| Formula | Space group | System | Functional | Remark | Result |
|---|---|---|---|---|---|
| Fe5Si | Cmmm | (010) surface, 5.9 Å film | DFT (r2SCAN) | - | magnetic moment per atom 2.2 Bohr magnetons per atom |
| kesterite Cu2ZnGeS4 | - | Zn-site P, 1 in every 5 substituted | DFT-PBEsol | - | energy of substitution 3.5 eV |
| Ti6Al2N | P-3m1 | Al-site Ge, 1 in every 6 substituted | PET-MAD-S 1.6 (machine-learned potential) | - | energy of substitution -0.5 eV |
| Ru2Co3 | Immm | (110)-oriented surface, 8.4 Å thick | r2SCAN+rVV10 | - | work function Φ 5.0 eV |
| Pt4Pd3Al | C2/m | Al-site Zn, 1 in every 4 substituted | MS0 | doubtful: it includes the strain energy of another functional's geometry | energy of substitution 1.8 eV |
| W5RuIr4 | P4/mmm | - | hybrid DFT (HSE06) | doubtful: it includes the strain energy of another functional's geometry | formation energy from the elements -0.3 eV/atom |
| Sc4Rh8Zn2CdGa | I4/mmm | - | DFT-PBEsol | doubtful | Sc2Rh4ZnGa–Sc2Rh4ZnCd mixing energy (P4/mmm endmembers as reference) -4.348 meV atom⁻¹ |
| CaMgGa3 | I-4m2 | - | DFT-PBEsol | - | calculated E_g 0.0 eV |
| Pb3S2Se | P21/m | (010) surface, 12.0 Å film | WC | doubtful: it includes the strain energy of another functional's geometry | surface energy 0.3 J m-2 |
| SrAgZnSi2 | I-4m2 | (100)-oriented surface, 4.3 Å thick | hybrid DFT (HSE06) | - | work function Φ 3.5 eV |
| Mg14InSn | P4/mmm | Mg-site Ag (site 2 of 5), 1 in every 28 substituted | hybrid DFT (HSE06) | - | energy of substitution -0.3 eV |
| Lu2MoO6 | I-42m | - | DFT-PBEsol | - | VRH shear modulus G 45.98 GPa; E_VRH 124.5 GPa; C11 177.3 GPa; C12 125.4 GPa; C13 110.4 GPa |